DFT results

compound & symmetry & system & theory & remark & result \\
\hline
RbLiTeCl6 & P312 & neutral Li interstitial, 27-atom cell & PBEsol & - & total spin moment per cell 1 μB; largest on-site spin moment 0.124 μB \\
Li$_8$PtO$_6$ & #148 & Mn dopant on a Li site (MnLi) (12-fold site), 6.25% Mn & N12 & - & total spin moment per cell 4.001 μB; largest on-site spin moment 3.377 μB \\
Na$_2$H$_2$Ni$_3$P$_2$O$_{10}$ & #2 & As dopant on an O site (AsO) (site 3 of 4), 1 in 20 & GAM & - & total spin moment per cell 11 μB; largest on-site spin moment 1.566 μB \\
RbGeF$_2$Cl & #11 & O dopant on a Cl site (OCl), 1 in 6 & BEEF-vdW & - & total spin moment per cell 1 μB; largest on-site spin moment 0.283 μB \\
chalcopyrite silver aluminum sulfide & - & Te dopant on an Al site (TeAl), 1 in 10 & r2SCAN & - & total spin moment per cell 1 μB; largest on-site spin moment 0.275 μB \\
In5Ga3P6Sb2 & Fmm2 & neutral Sb vacancy, 32-atom cell & PBEsol & doubtful: the moment doesn't fit the electron count, so bands are partly filled on this k-mesh & total spin moment per cell 0.771 μB; largest on-site spin moment 0.094 μB \\
SrRu2O6 & P-31m & In substituting for Ru, 16.7% In & PBEsol & doubtful: the moment doesn't fit the electron count, so bands are partly filled on this k-mesh & total spin moment per cell 1.287 μB; largest on-site spin moment 0.712 μB \\
Mg2Zn5FeSe4Te4 & P3m1 & far pair & TM & - & total spin moment per cell 8 μB; largest on-site spin moment 3.319 μB \\
La2GeMoO8 & I-4 & neutral La vacancy (site 2 of 2), 24-atom cell & r2SCAN & - & total spin moment per cell 3 μB; largest on-site spin moment 0.612 μB \\
orthorhombic calcium titanate & - & Co dopant on a Ca site (CoCa), 1 in 8 & PBEsol+SOC & - & total spin moment per cell 2.997 μB; largest on-site spin moment 2.456 μB; magnitude of the largest atomic orbital magnetic moment 0.174 μB \\
chalcopyrite silver gallium sulfide & #122 & Pd dopant on an Ag site (PdAg), 25% Pd & rVV10 & - & total spin moment per cell 1 μB; largest on-site spin moment 0.539 μB \\
chalcopyrite magnesium silicon arsenide & - & Hf dopant on a Mg site (HfMg), 1 in 10 & LDA & doubtful: the moment doesn't fit the electron count, so bands are partly filled on this k-mesh & total spin moment per cell 1.639 μB; largest on-site spin moment 0.573 μB \\
In$_6$GaNAs$_6$ & #8 & neutral In-site vacancy (VIn) (site 5 of 6), 42-atom cell & LDA & doubtful & total spin moment per cell 0.492 μB; largest on-site spin moment 0.053 μB \\
Cs$_2$BaI$_4$ & #12 & neutral Cs-site vacancy (VCs), 28-atom cell & HSE06 & doubtful & total spin moment per cell 1 μB \\
Ba2BiNbO6 & R3 & neutral Ba vacancy (site 1 of 2), 30-atom cell & LDA & doubtful & total spin moment per cell 0.000 μB \\
barium metaniobate & #12 & neutral Nb-site vacancy (VNb), 27-atom cell & r2SCAN+D3(BJ) & - & total spin moment per cell 3 μB; largest on-site spin moment 0.668 μB \\
K$_2$PbSeTe & #2 & Au dopant on a Pb site (AuPb), 1 in 6 & LDA & - & total spin moment per cell 0.994 μB; largest on-site spin moment 0.145 μB \\
In$_4$Ga$_3$PAs$_6$ & #1 & neutral In-site vacancy (VIn) (site 1 of 4), 28-atom cell & r2SCAN & doubtful: the moment doesn't fit the electron count, so bands are partly filled on this k-mesh & total spin moment per cell 0.679 μB; largest on-site spin moment 0.298 μB \\
Mg3N2 & Ia-3 & Cr substituting for Mg, 1 in 24 & SCAN+rVV10 & - & total spin moment per cell 4 μB; largest on-site spin moment 3.381 μB \\
ScVCr2O6 & R3 & Zn substituting for Cr (site 1 of 2), 1 in 8 & r2SCAN+rVV10 & - & total spin moment per cell 14 μB; largest on-site spin moment 2.532 μB \\
InGa$_7$TeSe$_7$ & #1 & neutral Ga-site vacancy (VGa) (site 3 of 7), 32-atom cell & r2SCAN+D3(BJ) & doubtful: the moment doesn't fit the electron count, so bands are partly filled on this k-mesh & total spin moment per cell 0.775 μB; largest on-site spin moment 0.133 μB \\
NaSnF$_2$Cl & #11 & neutral Cl-site vacancy (VCl), 30-atom cell & r2SCAN+D3(BJ)-ATM & - & total spin moment per cell 1 μB; largest on-site spin moment 0.105 μB \\
Zn$_2$BiVO$_6$ & #2 & Cd dopant on a Bi site ($\mathrm{Cd_{Bi}}$), 1 in 4 & AK13 & - & total spin moment per cell 1 μB; largest on-site spin moment 0.750 μB \\
Ti5Pt5Ge3Si2 & Imm2 & neutral Pt-on-Si antisite, 30-atom cell & optB88-vdW & doubtful: the moment doesn't fit the electron count, so bands are partly filled on this k-mesh & total spin moment per cell 0.759 μB; largest on-site spin moment 0.103 μB \\